Calculated properties

Q: What does r2SCAN meta-GGA give for the BaNiSi(100) surface (P4/nmm, tetragonal) (10.0 Å thick layer)?
A: The surface formation energy is 0.80 J/m2.

Task: estimate the r2SCAN meta-GGA result for the (10-10) surface of ScGaAl2O6 (P-3m1) (5.4 Å film).
Answer: surface formation energy 1.18 J/m2

Q: What does HSE06 hybrid DFT give for the Ni₂AgCu₅(110) surface (Pmm2, orthorhombic) (6.2 Å thick layer) (remark: doubtful: it includes the strain energy of another functional's geometry)?
A: The surface formation energy is 1.28 J/m2.

Q: What does MACE-MPA-0 (machine-learned potential) give for the Mg₄CuIn(100) surface (C2/c, monoclinic) (7.6 Å thick layer)?
A: The surface formation energy is 0.75 J/m2.

Task: estimate the HISS+SOC result for the LaYAgZn(110) surface (P4mm, tetragonal) (5.1 Å thick layer) (remark: doubtful: it includes the strain energy of another functional's geometry).
Answer: surface formation energy 0.99 J/m2

Q: What does HSE06 hybrid DFT give for the 2H-BaNiO₃(112̄0) surface (P6₃/mmc, hexagonal) (8.4 Å thick layer)?
A: The surface formation energy is 0.95 J/m2.

Q: What does EAM (force field) give for the (11-20) surface of AgCu3Al2 (P3m1) (4.1 Å film)?
A: The surface formation energy is 1.46 J/m2.

Q: What does DFT (PBEsol) give for the Hf₂NiZnN(100) surface (P4/nmm, tetragonal) (8.5 Å thick layer)?
A: The surface formation energy is 1.85 J/m2.

Task: estimate the r²SCAN+SOC result for the GaAl₂PSb₂(100) surface (Imm2, orthorhombic) (4.2 Å thick layer) (remark: doubtful: it includes the strain energy of another functional's geometry).
Answer: surface formation energy 0.53 J/m2

Q: What does r2SCAN meta-GGA give for the NaP(001) surface (P2₁2₁2₁, orthorhombic) (10.0 Å thick layer)?
A: The surface formation energy is 0.35 J/m2.

Q: What does HSE06 hybrid DFT give for the AgCd₂AlSe₄(100) surface (I4̄2m, tetragonal) (15.0 Å thick layer)?
A: The surface formation energy is 0.52 J/m2.

Task: estimate the HSE06 hybrid DFT result for the (11-20) surface of Fe2PtNi (R-3m) (7.8 Å film) (remark: doubtful: it includes the strain energy of another functional's geometry).
Answer: surface formation energy 1.65 J/m2

Q: What does PET-OMAD-S (machine-learned potential) give for the (100) surface of Au2SnBi (Pmmn) (4.4 Å film) (remark: doubtful)?
A: The surface formation energy is 0.62 J/m2.

Task: estimate the r2SCAN meta-GGA result for the Ta₅Mo(110) surface (P4/mmm, tetragonal) (4.6 Å thick layer).
Answer: surface formation energy 2.69 J/m2

Q: What does r²SCAN+SOC give for the Ag₅Cu₄(101) surface (I4/mmm, tetragonal) (11.3 Å thick layer) (remark: doubtful: it includes the strain energy of another functional's geometry)?
A: The surface formation energy is 1.24 J/m2.

Q: What does WC give for the Heusler TiCo₂Al(110) surface (Fm3̄m, cubic) (4.1 Å thick layer) (remark: doubtful: it includes the strain energy of another functional's geometry)?
A: The surface formation energy is 2.33 J/m2.

Q: What does HSE06 hybrid DFT give for the PdAu₂Al₆(100) surface (Immm, orthorhombic) (8.5 Å thick layer) (remark: doubtful: it includes the strain energy of another functional's geometry)?
A: The surface formation energy is 1.36 J/m2.

Task: estimate the EAM (force field) result for the Ta₂Ni₅(110) surface (Ibam, orthorhombic) (11.0 Å thick layer).
Answer: surface formation energy 2.49 J/m2

Task: estimate the SevenNet-0 (machine-learned potential) result for the (110) surface of TiRuRhIn (F-43m) (4.4 Å film).
Answer: surface formation energy 1.15 J/m2

Q: What does HSE06 hybrid DFT give for the GaP(001) surface (P4₂/mnm, tetragonal) (7.7 Å thick layer)?
A: The surface formation energy is 0.75 J/m2.
As measured, GaP (F-43m) has a surface energy of 2.6 J/m² (single crystal, (100) face, indentation bend fracture).

Q: What does r2SCAN meta-GGA give for the Hf₅Mn₄Ga(110) surface (P4/mmm, tetragonal) (6.7 Å thick layer)?
A: The surface formation energy is 1.70 J/m2.

Task: estimate the PET-OMat-S (machine-learned potential) result for the Cd₃SnSe₄(100) surface (I4̄2m, tetragonal) (12.5 Å thick layer).
Answer: surface formation energy 0.46 J/m2

Task: estimate the DFT (PBEsol) result for the CoNiCuAl₂(112̄0) surface (P3m1, trigonal) (7.8 Å thick layer).
Answer: surface formation energy 1.80 J/m2

Task: estimate the SevenNet-0 (machine-learned potential) result for the (10-10) surface of Ni2CuIn2 (P-3m1) (7.1 Å film).
Answer: surface formation energy 1.34 J/m2